Calculated properties

* K₂SrBr₂Cl₂ (#12): r2SCAN+rVV10 hole effective mass along b 1.6 m_0, hole mass 18° off the c-axis 2.5 m_0, hole effective mass at 18 degrees from the direction perpendicular to the bc plane 11 m_0
* beta-CuB₄O₇: r2SCAN compression modulus 223 GPa
* Ba₂Cd(HPO₄)₂(H₂PO₄)₂ (#14): r2SCAN with spin–orbit coupling r2SCAN band gap with spin-orbit coupling 5.42 eV
* MoMnNi6 (P4/mmm): r2SCAN plasma frequency 2.09 eV, root mean square (RMS) electron velocity on the Fermi surface 2.51 ×10⁵ m/s, resistivity–mean free path product (ρλ) 35.0 ×10⁻¹⁶ Ω m², plasma frequency along the direction where it is lowest 1.34 eV, largest principal plasma frequency 2.37 eV, ρ × λ (best axis) 26.2 ×10⁻¹⁶ Ω m²
* NaAg2InCl6 (R3): r2SCAN+rVV10 minimum indium–chlorine bond distance d_min 2.53 Å, minimum silver–chlorine bond distance d_min 2.63 Å, minimum sodium–chlorine bond distance d_min 2.70 Å
* K₂Ca₂BiP (#99): r2SCAN shifted to the HSE06 gap with spin–orbit coupling long-wavelength index of refraction 2.51, electronic dielectric constant 6.30, index of refraction at 589 nm 3.06, long-wavelength birefringence 0.018, 589 nm birefringence 0.120, threshold energy for direct absorption of 1 per micrometer 1.58 eV
* KNi(SO₄)₂ (#147): HSE06 computed min. direct gap 1.21 eV
* ZrNbSi (#62): r2SCAN average partial charge on zirconium by Bader partitioning 1.37 e, average partial charge on niobium by Bader partitioning 0.32 e, average partial charge on silicon by Bader partitioning -1.69 e
* Sr₂Ir₄AlGe₃ (#115): r2SCAN hyperbolic bandwidth 0.00 eV, mean imaginary part of the interband dielectric function from 800 to 2500 nm 36
* Li₃Mn₂PuS₆ (#12): r2SCAN Fermi-level density of states g(E_F) in the presence of SOC 0.44 per eV per atom
* PdGe (#194): r2SCAN average partial charge on palladium by Bader partitioning -0.39 e, average partial charge on germanium by Bader partitioning 0.39 e
* ordered Zr₀.₅Ti₀.₅S₃ (#6): r2SCAN+rVV10 pressure derivative of the band gap 6.2 meV/GPa, computed volumetric deformation potential of the energy gap -0.24 eV, computed direct band gap deformation potential ∂E_g,dir/∂ln V -0.49 eV, bulk modulus (K) 38.6 GPa
* Zr₃NbAl₈ (#160): r2SCAN unscreened free-carrier plasma energy ħω_p 3.14 eV, lowest of the three principal unscreened plasma energies 3.08 eV, ħω of the lowest plasmon 16.77 eV, absorptance averaged over the solar spectrum in the opaque limit 44 %, visible light transmittance of a 10 nm film 19 %, hyperbolic bandwidth 0.00 eV
* Nb₆RhAl (#200): r2SCAN N(E_F) 0.95 per eV per atom
* Zr₂AtBr₅ (#38): r2SCAN+rVV10 mean Bader atomic volume of zirconium 14.3 Å³, mean Bader atomic volume of astatine 48.7 Å³, mean Bader atomic volume of bromine 37.0 Å³
* BaBiTaO₆ (#163): r2SCAN E_hull 50 meV per atom, cohesive energy 5.60 eV per atom, mass density 6.92 g/cc, energy of formation including the spin-orbit interaction -2.287 eV per atom
* perovskite NaWO₃: r2SCAN+U magnitude of C_Q(O) 1.95 MHz, O NQR frequency ν_NQR (highest line) 0.585 MHz
* C₈H₂₁O₄PS (#2): HSE06 computed min. direct gap 7.18 eV, bandgap calculated with spin–orbit coupling (SOC) 7.13 eV
* Ca₃Zn₂Si₂ (#12): r2SCAN imaginary dielectric function ε_2 (interband only) at 0.5 eV 18, imaginary dielectric function ε_2 (interband only) at 0.75 eV 16, imaginary dielectric function ε_2 (interband only) at 1 eV 16, imaginary dielectric function ε_2 (interband only) at 1.25 eV 11, imaginary dielectric function ε_2 (interband only) at 1.5 eV 9.8, imaginary dielectric function ε_2 (interband only) at 2 eV 20
* Cu₈Ge₂Si (#71): r2SCAN minimum copper–silicon bond distance d_min 2.36 Å, minimum copper–germanium bond distance d_min 2.45 Å, NN Cu–Cu separation 2.54 Å
* Y₂ScSi₂ (#71): r2SCAN computed energy gap 0.0 eV
* CuAl₂Cr₃S₈ (#160): r2SCAN effective mass of electrons 1.00 m_0
* C₂₄H₃₆N₂NiO₈ (#1): r2SCAN+rVV10 volume per atom 9 Å^3/atom
* Tm5Pd2In4 (Pbam): r2SCAN (remark: metallic, and in good metals electrons carry most of the heat) ratio of bulk modulus to shear modulus 1.91, longitudinal wave speed c_L 3.65 km/s, v_t 2.03 km/s, average acoustic velocity 2.26 km/s, T_Debye 236 K, amorphous limit of the lattice thermal conductivity 0.53 W m⁻¹ K⁻¹